Calculated properties

monoclinic ZrO2 in P21/c, magnesium at the zirconium position next to hafnium at the zirconium position, charge -1, spin 1/2, about C1 symmetry, nucleus: Zr with 7 O at 2.05 to 2.26 Å, 4.73 Å from the atom with the most spin by PBEsol on HSE06 geometries (remark: this charge is never the stable one; the isotropic part is numerically unsure by about 3 MHz; the isotropic part lacks core polarization) → isotropic ⁹¹Zr HFCC -0.17 MHz
SiHCl3(ads) → SiHCl2(ads) + Cl(ads) on NiSi(010) (Ni/Si termination, b < a < c) by RPBE//rev-vdW-DF2 → transition-state level on the energy profile, with the gas-phase reactant as zero 0.40 eV
a-GaZnO (Ga:Zn = 5:1), O atom (neighbours Ga at 1.86 Å (which has 4 O), Ga at 1.91 Å (4 O), Ga at 2.06 Å (5 O); 1.6 Å from the defect) at an O vacancy (charge +2; the missing O was bonded to 2 Ga and 1 Zn; nearest metals Ga at 2.0 Å, Ga at 2.1 Å, Zn at 2.5 Å, Ga at 3.6 Å and Zn at 3.7 Å) by LAK with a full core hole on r2SCAN geometries (remark: such values missed their lab check; a learned potential made the glass) → O K-edge absorption onset shift relative to the same atom without the defect 0.38 eV, O K-edge XANES centroid shift (same atom, with defect minus without) -0.30 eV
chlorinated rutile TiO2(110), with 2.6 terminal Cl and 2.6 bridging Cl per nm², surface Ti atom (bonded to 5 O, and to O of the adsorbate; 2.6 Å below the adsorbate-free surface's top heavy atom) beside intact adsorbed MeOH, adsorption density 0.87 nm⁻² by r2SCAN on r2SCAN+rVV10 geometries (remark: less sure, as electrons probably drifted into a level that the hole pulls down) → Bader atomic charge q(Ti) in the core-hole final state, hole charge counted 2.12 e
a-InGaZnO4 cooled at a rate of 3 × 10¹² K/s, O atom (neighbours Ga at 1.88 Å (which has 4 O), Ga at 1.88 Å (5 O), In at 2.07 Å (5 O); 3.93 Å from the defect) at an O vacancy (charge 0; the missing O was bonded to 2 In, 1 Ga and 1 Zn; nearest metals Zn at 1.5 Å, In at 1.9 Å, Ga at 2.1 Å, In at 3.0 Å and Ga at 3.6 Å) by LAK with a full core hole on r2SCAN geometries (remark: such values missed their lab check; a learned potential made the glass; includes a lasting rearrangement of the glass) → O K-edge absorption onset shift relative to the same atom without the defect 0.23 eV, O K-edge XANES centroid shift (same atom, with defect minus without) -0.04 eV
amorphous In-Ga-Zn oxide (In:Ga:Zn = 1:4:1), 14 non-hydroxyl O atoms (those within 4 Å of the defect) at interstitial H (charge +1; as a hydroxyl; nearest metals Ga at 2.4 Å, Zn at 2.5 Å, In at 2.6 Å, In at 2.8 Å and Zn at 3.4 Å) by r2SCAN (remark: not checked against measurements; a learned potential made the glass; without the cell's charged background, about 0.2 eV higher per unit of positive charge) → mean initial-state O 1s core-level shift (CLS) in binding energy vs. the same atoms without the defect 0.21 eV
wurtzite BeO in P63mc, cadmium at the beryllium position by r2SCAN → number of unpaired spins in charge state +1 1, number of unpaired spins in charge state 0 0.0, number of unpaired spins in charge state -1 1, number of unpaired spins in charge state -2 0.0, on-site magnetic moment of Cd in the -1 charge state, integrated over the PAW sphere 0.25 μ_B
B-Ta2O5, titanium at the tantalum position by HSE06 (remark: less sure for a partly filled d or f shell; the host's gap is unsure; this method missed its lab check) → (+1/-1) CTL above the VBM 1.10 eV, (+1/-1) CTL below the CBM 3.65 eV
bare (0001) surface of α-Al2O3, reaction AlCl3(PEt3)* + 3 H* (on O) → Al vacancy holding 3 H + AlCl3(PEt3)(g) at a top Al atom (originally bonded to 3 O), surface unit cell of 1.37 nm² by r2SCAN+rVV10 (remark: not checked against measurements; a state may be metastable) → E_des of the etch product 2.91 eV
a single Mg adatom on Si(111), with one F on each top Si atom by HSE06+D3(BJ)//r2SCAN+rVV10 (remark: the same calculation in r2SCAN+rVV10 missed its lab check on metal adatoms; the program warned about an electronic state; an idealized termination) → Ead, free-atom reference (negative for exothermic adsorption) -0.726 eV
W in Im-3m, step edge parallel to [010] between (100) terraces, no reconstruction, monolayer-high, from the (701) vicinal surface with 11.1 Å wide terraces by PBEsol (remark: rough, as it depends on the slab's thickness; such dipoles came out smaller than the few measured ones) → dipole moment per step-edge period μ_step (positive for a work function decrease) 0.029 D
AlAs, aluminum vacancy next to oxygen at the arsenic position, charge state -2, C_3v symmetry by RPBE at r2SCAN's lattice → mean O–Al distance over 3 neighbors of the defect O atom in a 64-site cell with one k-point 1.937 Å